| Crystal | Space group | Functional | Result |
|---|---|---|---|
| HfNi₂P₂ | P-3m1, no. 164 | DFT-r2SCAN | size of the spin moment per nickel atom with spin-orbit interaction included 0.28 Bohr magnetons |
| RaAl₂O(BO₃)₂ | R32, no. 155 | DFT-r2SCAN | ΔH_f -3.04 eV/atom |
| AgMo₆Te₆ | C2/m, no. 12 | r2SCAN+rVV10 | main component V_zz of the EFG tensor at Ag -5.27 ×10²¹ V/m²; asymmetry parameter of the electric field gradient at Ag 0.02 |
| V₃TeI₄Br₃ | P1, no. 1 | DFT-HSE06 | calculated smallest direct gap 1.58 eV; calculated band gap including spin-orbit coupling 1.32 eV |
| ZrAg₂Au | I-4m2, no. 119 | DFT-r2SCAN | ρλ along the worst axis 17.7 ×10⁻¹⁶ Ω m² |
| AuO | P21/c | r2SCAN+rVV10 | E_above_hull 74 meV per atom; cohesive energy per atom 3.40 eV/atom; density ρ 12.19 g cm⁻³; DFT+SOC formation energy -0.094 eV/atom |
| Ca₃IrZn₃ | C2/m, no. 12 | DFT-r2SCAN | ε_2 at 3 eV excluding the intraband (Drude) term 7.2; ε_2 at 5 eV excluding the intraband (Drude) term 3.6 |
| RbKAgBi | Amm2, no. 38 | r2SCAN+rVV10 shifted to the HSE06 gap | n_a(589 nm) 4.34; n (E ∥ b, λ = 589 nm) 3.45; RI at 589 nm (along c) 4.95 |
| Fe₅Rh₆Zn | Immm, no. 71 | DFT-r2SCAN | Fe 3d orbital occupancy per atom 6.4; iron 3d band centre (filled states only, Fermi level at zero) -4.10 eV; Rh 4d orbital occupancy per atom 8.4; rhodium 4d band centre (filled states only, Fermi level at zero) -3.18 eV; Zn 3d orbital occupancy per atom 10; zinc 3d band centre (filled states only, Fermi level at zero) -7.34 eV |
| Sr₂Au₃In₄Sn | P-4m2, no. 115 | DFT-r2SCAN | density ρ 8.68 g cm⁻³ |
| La₂Au₄ZnAl₃ | P-4m2, no. 115 | DFT-r2SCAN | shortest Au–Al distance 2.52 angstrom; shortest Au–Zn distance 2.61 angstrom; shortest La–Au distance 3.39 angstrom |
| Ba6Bi2PTe | P21/c | r2SCAN+rVV10 | volume 45.2 A^3/atom |
| Ba2Ti2O5 | Imma | r2SCAN+U | density of states at the Fermi level 0.078 per eV per atom |
| La₆RuSn₂ | P-62m, no. 189 | DFT-r2SCAN | ⟨V_Bader⟩(La) 27.6 Å^3; ⟨V_Bader⟩(Ru) 33.8 Å^3; ⟨V_Bader⟩(Sn) 41.7 Å^3 |
| Cs₃Te₂S | P-62m, no. 189 | r2SCAN + SOC | spin-splitting energy ΔE (VB) 0.00 meV; spin-splitting energy ΔE (CB) 0.00 meV |
| Y₃CoGa₃Ge₂ | P-62m, no. 189 | DFT-r2SCAN | bulk modulus 88 GPa |
| Ba₂HfF₈ | Pnma, no. 62 | DFT-r2SCAN | electron effective mass along [010] 4.0 m₀; electron mass parallel to the a-axis 22 m₀; effective electron mass in the c direction 42 m₀ |
| NiTiTaO₆ | P4₂nm, no. 102 | r2SCAN+U | ΔH_f -2.56 eV/atom |
| C₂₂H₄₄N₂O₄ | P-1, no. 2 | r2SCAN+rVV10 | C 2p orbital occupancy per atom 2.9; band center ε_2p − E_VBM of occupied C states -4.22 eV; H 1s orbital occupancy per atom 0.7; band center ε_1s − E_VBM of occupied H states -4.50 eV; O 2p orbital occupancy per atom 4.5; band center ε_2p − E_VBM of occupied O states -3.31 eV |
| Mg₃In₄Sn₄ | C2/m, no. 12 | DFT-r2SCAN | DOS(E_F) (with SOC) 0.38 per eV per atom |
| C₂₈H₂₂Cl₂N₂ | P-1, no. 2 | r2SCAN+rVV10 | Cl 3p orbital occupancy per atom 5.7; band center ε_3p − E_VBM of occupied Cl states -1.37 eV |
| Ga(SO₄)F | P-1, no. 2 | DFT-r2SCAN | elastic modulus c44 51.2 GPa; elastic modulus c55 60.6 GPa; elastic modulus c66 21.1 GPa; elastic modulus c14 -3.4 GPa; elastic modulus c15 -13.7 GPa; elastic modulus c16 -27.5 GPa |
| Ca₂LaIn₃ | Cmmm, no. 65 | DFT-r2SCAN | In 5p orbital occupancy per atom 2.5; indium 5p band centre (filled states only, Fermi level at zero) -1.59 eV |
| Zr8ON2 | C2/m | DFT-r2SCAN | 400–700 nm absorption cross section per volume of a sphere in water in the small-particle limit 15 μm²/μm³; 700–1350 nm absorption cross section per volume of a sphere in water in the small-particle limit 5.6 μm²/μm³ |
| Eu5Si3 | I4/mcm | DFT-r2SCAN | average partial charge on europium by Bader partitioning 1.10 e; average partial charge on silicon by Bader partitioning -1.84 e |
| Sr₃Pt₄Ga₄ | Immm, no. 71 | DFT-r2SCAN | 450 nm reflectance 49 %; 550 nm reflectance 58 %; 633 nm reflectance 58 %; 650 nm reflectance 57 % |
| SrMg₂InSi | I4mm, no. 107 | DFT-r2SCAN | average partial charge on strontium by Bader partitioning 1.37 e; average partial charge on magnesium by Bader partitioning 1.43 e; average partial charge on indium by Bader partitioning -1.92 e; average partial charge on silicon by Bader partitioning -2.31 e |
| Ca₂Au₇ | Cmcm, no. 63 | DFT-r2SCAN | unscreened plasma frequency 4.27 eV; √⟨v_F²⟩ 7.15 ×10⁵ m/s; ρ_0 × λ 20.3 ×10⁻¹⁶ Ω m²; plasma frequency along the direction where it is lowest 4.17 eV; plasma frequency along the direction where it is highest 4.33 eV; electrical resistivity times electron mean free path (ρ·λ) for transport along the best axis 20.0 ×10⁻¹⁶ Ω m² |
| La2ZnMoO6 | P-1 | r2SCAN+U shifted to the HSE06 gap | n (λ = 589 nm, E at 59° to b) 2.24; index of refraction at 40° to the a-axis for a wavelength of 589 nm 2.27; RI at 589 nm (11° from the c axis) 2.34 |
| Fe₄Au | I4/m, no. 87 | DFT-r2SCAN | volume 13.1 A^3/atom |
| YTa₃O₉ | P2₁/m, no. 11 | DFT-r2SCAN | shear modulus of elasticity 93.0 GPa; modulus of elasticity 231 GPa; Poisson's ratio 0.24; density ρ 8.01 g cm⁻³; bulk modulus of elasticity 149 GPa; elastic anisotropy (universal index) 0.83 |
| C₆H₁₂Ga₄O₁₈P₆ | P-1, no. 2 | r2SCAN+rVV10 | elastic modulus c11 60.8 GPa; elastic modulus c12 15.3 GPa; elastic modulus c13 23.7 GPa; elastic modulus c22 88.2 GPa; elastic modulus c23 31.4 GPa; elastic modulus c33 113 GPa |